Calculated properties

In-substituted wurtzite AlN (33.3% cation-site substitution), uniform switching path through layered-hexagonal, (0001) film, ε_biax = -1%, one quasirandom Al32In16N48 cell
functional: DFT-LDA
remark: not checked against measurements
polarisation switching barrier: 584.1 meV per formula unit
energy offset of the reversed-polarization state from the starting state, without dopant migration: -0.2 meV per formula unit
Ps = ΔP/2 along the c axis: 132.5 μC/cm2

methylated amorphous SiO2 (a model of SiOCH), with 2.8 Si-CH3 and 1.4 OH per nm², reaction O-H* + Mo(cht)(CO)3 → O-Mo(CO)3(cht·H)* (Mo(cht)(CO)3 = tricarbonyl(cycloheptatriene)molybdenum), 1.45 nm² cell
functional: HSE06-D3(BJ)//r2SCAN+rVV10
remark: not checked against measurements; a structure isn't fully relaxed; one patch of a glass that a learned potential made; the slab may have a lower form
reaction energy before product desorption, relative to the separated reactants: -0.64 eV

electron-induced ion-pair dissociation of gaseous NbF5(AsH3) into AsH3⁺ and NbF5⁻
functional: B2GP-PLYP-D3(BJ)//ωB97X-D3(BJ)
remark: not checked against measurements
thermochemical threshold at 0 K: 8.28 eV

amorphous Si3N4 with 4.3 NH2 and 4.3 NH per nm², RuO4 adsorbed on a full inhibitor layer of pivalic acid (bound by tBuCOOH + NH2* → C5H9O2* + NH3; 3.4 per nm²), 1.16 nm² cell, gas at 10 Pa
functional: transition-state theory on rev-vdW-DF2//r2SCAN+rVV10
remark: not checked against measurements; its electronic state is in doubt; one patch of a glass that a learned potential made; the slab has a lower form; with estimated vibrations
log10 θeq of the intact molecule at 250 °C, neglecting reactions: -9.4

amorphous InGaZnO4 of low density (5.53 g/cm³), Zn atom (bonded to 4 O; 3.43 Å from the defect) at an O vacancy holding one H (charge +1; as H on metal; the missing O was bonded to 1 Ga and 3 Zn; nearest metals Ga at 1.9 Å, Zn at 2.1 Å, Zn at 2.7 Å, Zn at 3.3 Å and Zn at 3.4 Å)
functional: HSE06 on r2SCAN geometries
remark: such values missed their lab check; a learned potential made the glass; the sign means little, as η is near 1
⁶⁷Zn quadrupole coupling constant (C_Q): -26.6 MHz

the gas-phase ion-pair formation e⁻ + AsH2(NHtBu) → AsH(NHtBu)⁺ + H⁻ + e⁻
functional: CCSD(T)//ωB97X-D3(BJ)
remark: not checked against measurements
thermochemical threshold at 0 K: 8.81 eV

gaseous RuCpH(CO), name: carbonyl(cyclopentadienyl)hydridoruthenium
functional: ωB97M-V//ωB97X-D3(BJ)
change in cation energy upon geometry optimization from the neutral structure: -0.46 eV
energy change of the anion on relaxation from the neutral geometry: -0.30 eV

amorphous WO3 with 4.1 OH per nm² (a model of tungsten's native oxide), reaction SiMe2(NMe2)2 → SiMe2(NMe2)* + NMe2* (SiMe2(NMe2)2 = bis(dimethylamino)dimethylsilane), 1.46 nm² cell
functional: r2SCAN+rVV10
remark: one patch of a glass that a learned potential made
d_Si-O (new bond, product state): 1.65 angstrom
d_N-W (new bond, product state): 1.98 angstrom

pristine Ru(0001), reaction HexSH → C6H13S* + H* (HexSH = hexanethiol), A = 1.01 nm², P = 10 Pa
functional: transition-state theory on optB88-vdW//r2SCAN+rVV10
remark: r2SCAN+rVV10 missed its lab check on sticking probabilities; an upper limit; no saddle was found
log10 of the reaction probability at 250 °C: 0.0

gas-phase dissociative electron attachment e⁻ + In(O)Me → InMe⁻ + O
functional: B2GP-PLYP-D3(BJ)//ωB97X-D3(BJ)
remark: not checked against measurements
thermochemical threshold at 0 K: 3.34 eV

amorphous 10:1:1 indium-gallium-zinc oxide, O atom (neighbours In at 2.11 Å (which has 5 O), In at 2.12 Å (6 O), In at 2.14 Å (6 O); 2.59 Å from the defect) at interstitial H (charge -1; as H on metal; nearest metals Zn at 1.8 Å, In at 2.0 Å, In at 2.1 Å, Zn at 3.2 Å and In at 3.3 Å)
functional: LAK ΔSCF on r2SCAN geometries
remark: not checked against measurements; a learned potential made the glass; usually not the lowest form at this charge; without the cell's charged background, about 0.2 eV higher per unit of positive charge
O 1s chemical shift in binding energy, referenced to the average of all O sites in the defect-free film: -0.78 eV

reaction Ti(N(CH3)2)CpN* → TiCpN* + N(CH3)2* on N/Ti-terminated TiN(100)
functional: RPBE//rev-vdW-DF2
forward activation barrier from the adsorbed reactant: 1.59 eV

amorphous In-Ga mixed oxide with a molar In-to-Ga ratio of 1:2, Ga atom (bonded to 5 O and 1 H; to 6 O without the defect; 1.83 Å from the defect) at an O vacancy holding two H (charge 0; as two H on metals; the missing O was bonded to 4 Ga; nearest metals Ga at 1.6 Å, Ga at 2.1 Å, Ga at 2.3 Å, Ga at 2.3 Å and Ga at 3.2 Å)
functional: HSE06 on r2SCAN geometries
remark: such values missed their lab check; a learned potential made the glass
nuclear quadrupole coupling constant C_Q of ⁷¹Ga: -12.0 MHz

single Cr atom on freestanding graphene with a divacancy whose 4 edge carbons each bind a single H, as-landed position, N_sheet = 74 with PBC
functional: r2SCAN+rVV10
adatom-side work function: 4.03 eV

H-covered Si(111) with one adatom bound to each topmost Si, etch step (*Si)GeH2(OH) → *SiH + GeH(OH)(g) (GeH(OH) leaving), simulation box with 1.15 nm² in-plane area
functional: r2SCAN+rVV10
remark: not checked against measurements
reaction energy (to the adsorbed products, before desorption): 1.10 eV

monoclinic (P21/c) Hf0.5Zr0.5O2 with Zn on 6.25% of the cation sites and compensating vacancies on 3.12% of the O sites, stress-free, one quasi-random Hf15Zr15Zn2O62 cell
functional: GGA-PBEsol
⟨ε^S⟩, static relative permittivity: 18.9
smallest principal value of εr^S (static): 16.0
median principal value of the static relative permittivity tensor, constant strain: 19.8
greatest principal value of the static relative permittivity tensor at zero strain change: 20.9

gas-phase EI fragmentation pathway BClBr + e⁻ → BBr + Cl⁺ + 2e⁻
functional: ωB97M-V//ωB97X-D3(BJ)
remark: not checked against measurements
thermochemical threshold at 0 K: 16.47 eV

amorphous In-Zn mixed oxide with a molar In-to-Zn ratio of 1:5, O atom (bonded to 4 Zn; 3.53 Å from the defect) at interstitial H (charge -1; as a hydroxyl; nearest metals Zn at 2.4 Å, Zn at 2.5 Å, In at 2.6 Å, Zn at 2.7 Å and In at 2.9 Å)
functional: r²SCAN
remark: such values missed their lab check; a learned potential made the glass; it may ionize in a larger cell; metals trap two of the electrons, and in HSE06 such forms are almost never as stable as charge +1
C_Q(¹⁷O): -0.93 MHz
quadrupole asymmetry parameter η: 0.58

an O vacancy in amorphous In-Ga-Zn oxide (In:Ga:Zn = 5:1:6)
functional: HISS
remark: a learned potential made the glass; not checked against measurements; leaves out sites that trap nothing; some of its traps are shallow in r2SCAN, and may ionise in a larger cell
transition energy E(+2/0), standard deviation over sites: 0.38 eV
σ of ε(+2/0) over sites, after any downhill hop at each charge: 0.39 eV
σ of the (+2/0) transition level over sites, same site for both charge states: 0.35 eV

CF on am-HfO2 with a surface OH concentration of 6.7×10¹⁴ cm⁻², associative (non-dissociative) adsorption at 0.84 nm⁻²
functional: ωB97M-V//r2SCAN+rVV10
remark: not checked against measurements; one small patch, and a learned potential made the glass; at best metastable, as a reacted form is lower in r2SCAN+rVV10; a bond of the surface opens
binding energy to the surface (negative if bound): -2.23 eV

amorphous In-Zn mixed oxide with a molar In-to-Zn ratio of 1:1, O atom (bonded to 1 In and 3 Zn at 1.96 to 2.12 Å), pristine structure from quench run 1
functional: r2SCAN with semicore states
remark: such values missed their lab check; a learned potential made the glass; the sign means little, as η is near 1
C_Q(¹⁷O): -2.56 MHz

amorphous 1:1:2 indium-gallium-zinc oxide, Ga atom (bonded to 4 O at 1.83 to 1.86 Å), pristine structure from quench run 5
functional: r2SCAN with semicore states
remark: such values missed their lab check; a learned potential made the glass
nuclear quadrupole coupling constant C_Q of ⁷¹Ga: 8.7 MHz

hexagonal aluminum nitride (space group P63mc), brittle cleavage along a (10-10) sheet of Ga solutes occupying Al lattice sites, wurtzite-type, Ga sheet concentration 1.62 nm⁻², i.e. 1 per 4 (1×1) cells of the plane, no net charge, original interplanar gap of 1.79 Å at the cut, each half ending in Al and N, Ga at the surface following cleavage and relaxation
functional: r²SCAN
Ga Bader charge: 1.51 e
nearest Ga–N separation: 1.81 angstrom
signed perpendicular distance Δz of Ga above the outermost atom of the host: -0.18 angstrom

lone indium adatom on suspended monolayer 1H-WSe2 with one oxygen dopant replacing an Se atom of the upper face
functional: r2SCAN+rVV10
remark: this method missed its lab check
binding energy at the most stable site, relative to the free atom (positive = bound): 1.33 eV
ETS (through-sheet penetration, free atom = 0): 4.41 eV
adsorption energy at the most stable site relative to bulk In, negative if more stable than the bulk: 1.32 eV
energy of the penetration transition state referenced to bulk In: 7.06 eV
lowest-energy-site energy with respect to an adatom on the pristine monolayer: -0.50 eV
relative energy of the pass-through transition state (zero: adatom on pristine sheet): 5.24 eV